First-principles data

Task: estimate the r2SCAN result for RuRh₂ [Immm].
Answer: density of states within about 0.2 eV of the Fermi energy 0.901 states/eV per atom, average electron speed at the Fermi level 5.182 10⁵ m/s, polarization-averaged intraband plasma energy 7.764 eV and orientation-averaged ρλ product 5.304 10⁻¹⁶ Ω m²

Task: estimate the r2SCAN result for Hf₃VAl₂C₂ [P3m1] (remark: doubtful: the average over energy may be far from the value at the Fermi level itself, and can even change the other way).
Answer: density of states within about 0.2 eV of the Fermi energy 0.424 states/eV per atom